First-principles data

[MS-PBEl] HgP₂ [Cm, monoclinic], (112̄0)-oriented surface, 10.0 Å film (remark: doubtful: it includes the strain energy of another functional's geometry): specific surface energy = 0.34 J m-2
[hybrid DFT (HSE06)] Au₅Cu₄Ge [P4/mmm, tetragonal], (101)-oriented surface, 9.2 Å film (remark: doubtful: it includes the strain energy of another functional's geometry): specific surface energy = 1.04 J m-2
[DFT (r2SCAN)] CNbTa₃ [C2/m, monoclinic], (110)-oriented surface, 9.4 Å film: specific surface energy = 3.27 J m-2
[DFT (r2SCAN)] NiF3 [R-3], (11-20) surface, 9.6 Å film (remark: doubtful: the cells may be in different spin or electronic states, so their differences needn't come from the stated change): specific surface energy = 0.85 J m-2